First-principles data

* Sr2SH2 in I4/mmm, #139: PBEsol shear modulus (Hill average) 23.69 GPa, Young's modulus (Hill average) 60.92 GPa, elastic constant C11 112.5 GPa, elastic constant C12 11.72 GPa, elastic constant C13 21.88 GPa
* Ga5P4Sb in R3m, #160, lattice fixed to that of In5P4Sb: HSE06 theoretical band gap 0.00 eV
* HgO in P3221, +4.5% biaxial strain in the (11-20) plane: HSE06+D3(BJ) theoretical smallest direct gap 3.022 eV, energy relative to the unstrained cell 12.45 meV/atom, mean in-plane stress, positive in tension 2.549 GPa
* Pd2AgSn2 in P-3m1: PET-OMat-S (machine-learned potential) bulk modulus 92 GPa
* In4N3P in Pm, #6: PBEsol lowest optical phonon at the zone centre (negative if imaginary) 58.36 cm⁻¹
* TiPtSSe3 in Pm, #6, -0.75% equibiaxial strain in (100): r2SCAN+D3(BJ) lowest optical phonon at the zone centre (negative if imaginary) 95.80 cm⁻¹
* YAlGa in P-6m2, #187, lattice fixed to that of YAlSi: HSE06 density of states within about 0.2 eV of the Fermi level 0.375 states/eV per atom, mean Fermi velocity 6.846 10⁵ m/s
* BeCN2 in I-42d, #122, under an applied pressure of 3 GPa: evGW0@PBEsol theoretical band gap 6.98 eV